DFT results

When VW2C2N (#38) is calculated with PBEsol+DMFT, the calculated band gap is 0.0 eV.